Simulation summary

[r2SCAN+rVV10] adsorbed indium cluster of 3 atoms on clean TiC(100), unreacted with the surface (remark: this method missed its lab check): relative energy of the upright or heaped isomer with respect to the flat-lying isomer = 0.81 eV
[HSE06] dangling bond on a Ga atom bonded to three N, with S added, near the interface of SiO2 on the polar orientations of GaN, 0.7 Å into the GaN from interface 1, the Ga face, (0001), of GaN against SiO2 (remark: one site in one model; one charge is only metastable; a lower structure may be missing; the passivant also bonds to other atoms; the passivant doesn't stay bonded at the defect; the defect moves or rebonds away from this site; includes a wider rearrangement of the stack; its rebonding leaves an atom further out short of a bond; its depth differs with its charge; this method missed its lab check): defect transition level (+4/+3) above EV of GaN = -2.35 eV